formula & symmetry & system & functional & remark & result \\
\hline
orthorhombic Hf$_{2}$CoNi$_{3}$Si$_{4}$ & C222, No. 21 & (100)-plane biaxial strain: -0.75% & DFT-PBE & - & first-shell Ni bond distance (max.) 2.262 Å; strain perpendicular to the (100) plane 0.651 % \\
SrAl2TiO6 & Imm2 & - & DFT-PBE & - & cell length a 5.435 Å; b-axis length 7.486 Å; c-axis length 5.149 Å; D$_{calc}$ 4.525 g/cc; mean nearest-neighbour (NN) spacing 1.929 Å \\
WS2 & - & sheet & DFT-PBEsol & - & average two-dimensional elastic modulus E$_{2D}$ 146.9 N/m \\
LaTe2 & Pmmn & - & SevenNet-0 (machine-learned potential) & - & structural energy difference relative to the P4/nmm form 0.00 meV per atom \\
CaPbHfTiO6 & Pm & at 6 GPa & DFT-r2SCAN & doubtful: the cells may differ in a second way, such as a distortion that only some of them made, so their differences needn't come from the stated change & calculated bandgap 2.68 eV \\
monoclinic ordered Sn$_{0.25}$Ge$_{0.125}$Si$_{0.625}$ & Pm, No. 6 & - & GFN1-xTB (tight binding) & - & V/N 24.3 Å³/atom \\
tetragonal NbP (niobium phosphide) & I4$_{1}$md, No. 109 & (001)-plane biaxial strain: +0.75% & DFT-PBEsol & - & V/N 15.7 Å³/atom \\
SnSiO4 & Pc & - & PET-OMAD-S (machine-learned potential) & - & V/N 17.2 Å³/atom \\